Compound & Case & Functional & Remark & Reaction threshold energy from thermochemistry at 0 K [eV] \\
\hline
electron-induced loss of a singly charged oxygen cation from gas-phase NiOBr leaving neutral NiBr and 2 free electrons & - & CCSD(T)//ωB97X-D3(BJ) & not checked against measurements & 16.95 \\
electron-attachment-induced cleavage of vapor-phase SnCl$_{2}$I$_{2}$ into neutral SnCl$_{2}$I and the atomic iodine anion & - & B2GP-PLYP-D3(BJ)//ωB97X-D3(BJ) & not checked against measurements & -0.53 \\
electron-induced loss of a singly charged hydrogen cation from gas-phase WHF$_{4}$ leaving neutral WF$_{4}$ and 2 free electrons & - & B2GP-PLYP-D3(BJ)//ωB97X-D3(BJ) & not checked against measurements & 15.83 \\
formation of the NiI⁺/NH$_{2}$⁻ ion pair in electron collisions with free NiI(NH$_{2}$) molecules & - & ωB97M-V//ωB97X-D3(BJ) & not checked against measurements; a ground state's spin is unsure & 10.71 \\
gas-phase dissociative ionization e⁻ + TeEtF → TeF + C2H5⁺ + 2 e⁻ & - & r²SCAN-D4//ωB97X-D3(BJ) & not checked against measurements & 10.34 \\
gas-phase dissociative electron attachment e⁻ + SnH3(NMe2) → SnH2(NMe2)⁻ + H & - & CCSD(T)//ωB97X-D3(BJ) & not checked against measurements & 1.10 \\
electron-impact ion-pair formation from gas-phase SFCl giving SCl⁺ and F⁻ & - & B2GP-PLYP-D3(BJ)//ωB97X-D3(BJ) & not checked against measurements & 9.57 \\
the gas-phase dissociative ionization e⁻ + CoOBr2 → CoBr2⁺ + O + 2 e⁻ & - & B2GP-PLYP-D3(BJ)//ωB97X-D3(BJ) & not checked against measurements; a ground state's spin is unsure & 11.19 \\
the gas-phase dissociative electron attachment e⁻ + WCp(CO)2(NO) → WCp(CO)2⁻ + NO & - & PBE0-D3(BJ)//ωB97X-D3(BJ) & not checked against measurements; a ground state's spin is unsure & 2.49 \\
electron-induced loss of a singly charged fluorine cation from gas-phase MnOF$_{2}$ leaving neutral MnOF and 2 free electrons & - & PBE0-D3(BJ)//ωB97X-D3(BJ) & not checked against measurements; the double hybrid and the other functionals disagree & 21.43 \\
the gas-phase dissociative electron attachment e⁻ + TiOF → TiF⁻ + O & - & PBE0-D3(BJ)//ωB97X-D3(BJ) & not checked against measurements & 5.75 \\
electron-induced fragmentation of a free Nb(OH) molecule into a singly charged niobium cation, neutral OH and 2 outgoing electrons & - & ωB97M-V//ωB97X-D3(BJ) & not checked against measurements; an atom's spin-orbit lowering may be too small & 11.29 \\
gas-phase dissociative electron attachment e⁻ + iPrNH2 → CH3CH(CH2)NH2 + H⁻ & parent molecule: isopropylamine & B2GP-PLYP-D3(BJ)//ωB97X-D3(BJ) & not checked against measurements & 3.73 \\
electron-induced loss of a singly charged fluorine cation from gas-phase CrO$_{2}$F$_{2}$ leaving neutral CrO$_{2}$F and 2 free electrons & - & CCSD(T)//ωB97X-D3(BJ) & not checked against measurements; some of this molecule's thresholds have a large triples correction; spin-contaminated & 22.08 \\
gas-phase ion-pair formation e⁻ + PtMe(cod) → PtMe⁻ + cod⁺ + e⁻ & cod: 1,5-cyclooctadiene & PBE0-D3(BJ)//ωB97X-D3(BJ) & not checked against measurements & 9.21 \\
gas-phase dissociative electron attachment e⁻ + BH2(OtBu) → BH(OtBu) + H⁻ & - & r²SCAN-D4//ωB97X-D3(BJ) & not checked against measurements & 3.48 \\
gas-phase dissociative electron attachment e⁻ + SeMe(iPr) → Se(iPr) + CH3⁻ & - & PBE0-D3(BJ)//ωB97X-D3(BJ) & not checked against measurements & 2.70 \\
dissociative electron attachment to gas-phase Al(CF$_{3}$) giving Al⁻ + CF$_{3}$ & - & B2GP-PLYP-D3(BJ)//ωB97X-D3(BJ) & not checked against measurements & 2.70 \\
gas-phase ion-pair formation e⁻ + Al(OEt) → Al⁺ + OEt⁻ + e⁻ & - & B2GP-PLYP-D3(BJ)//ωB97X-D3(BJ) & not checked against measurements & 9.31 \\
gas-phase ion-pair formation e⁻ + SiMe3(CH2Ph) → SiMe2(CH2Ph)⁺ (rearranged) + CH3⁻ + e⁻ & - & B2GP-PLYP-D3(BJ)//ωB97X-D3(BJ) & not checked against measurements & 9.67 \\
gas-phase dissociative electron attachment e⁻ + SbHMe2 → SbMe2⁻ + H & - & PBE0-D3(BJ)//ωB97X-D3(BJ) & not checked against measurements & 1.93 \\
electron-impact polar dissociation of Ni(NH$_{3}$) gas to Ni⁻ + NH$_{3}$⁺ & - & CCSD(T)//ωB97X-D3(BJ) & not checked against measurements; a ground state's spin is unsure & 9.75 \\
gas-phase ion-pair formation e⁻ + AlCl2(OMe) → AlCl2⁻ + OCH3⁺ (rearranged) + e⁻ & - & PBE0-D3(BJ)//ωB97X-D3(BJ) & not checked against measurements & 9.67 \\
electron-induced loss of a singly charged hydrogen cation from gas-phase SbHCl leaving neutral SbCl and 2 free electrons & - & B2GP-PLYP-D3(BJ)//ωB97X-D3(BJ) & not checked against measurements & 16.00 \\
electron-attachment-induced cleavage of vapor-phase IrHCl$_{2}$ into neutral IrHCl and the atomic chlorine anion & - & ωB97M-V//ωB97X-D3(BJ) & not checked against measurements & 0.12 \\
electron-impact ion-pair formation from gas-phase TaClBr$_{4}$ giving TaClBr$_{3}$⁺ and Br⁻ & - & B2GP-PLYP-D3(BJ)//ωB97X-D3(BJ) & not checked against measurements & 6.61 \\
the gas-phase dissociative electron attachment e⁻ + SbF → Sb⁻ + F & - & r²SCAN-D4//ωB97X-D3(BJ) & not checked against measurements & 3.13 \\
the gas-phase dissociative ionization e⁻ + IrH(CO)3 → IrH(CO)2 + CO⁺ + 2 e⁻ & - & CCSD(T)//ωB97X-D3(BJ) & not checked against measurements & 15.88 \\
reaction IrCl$_{2}$(g) + e⁻ → IrCl⁺(g) + Cl(g) + 2e⁻ & - & PBE0-D3(BJ)//ωB97X-D3(BJ) & not checked against measurements & 12.98 \\
the gas-phase ion-pair formation e⁻ + TaFCl → TaF⁺ + Cl⁻ + e⁻ & - & r²SCAN-D4//ωB97X-D3(BJ) & not checked against measurements; a ground state's spin is unsure & 9.16 \\
gas-phase dissociative ionization e⁻ + Se(vinyl) → Se + C2H3⁺ + 2 e⁻ & - & B2GP-PLYP-D3(BJ)//ωB97X-D3(BJ) & not checked against measurements & 11.73 \\
dissociative attachment of a free electron to HfCl$_{3}$(OCH$_{2}$CF$_{3}$) (gas phase, products HfCl$_{2}$(OCH$_{2}$CF$_{3}$)⁻ and Cl) & - & B2GP-PLYP-D3(BJ)//ωB97X-D3(BJ) & not checked against measurements & 4.10 \\